With r2SCAN+rVV10, we obtain for Ir1 Pt2 Rb1 Se6 in C2/m, #12 a compression modulus of 30 GPa.
With r²SCAN, we obtain for O6 Ta2 Ti1 in P42/mnm, #136 a shear modulus of 93 GPa and a Young's modulus (Y) of 244 GPa.